Simulation summary

Sn₂SiGeO₈ (C2) by PBE+D3(BJ) (remark: doubtful) → directionally averaged hole effective mass (harmonic mean) 3.434 m_0
W2MoS3Se3 (Cm) by vdW-DF2 → directionally averaged hole effective mass (harmonic mean) 0.818 m_0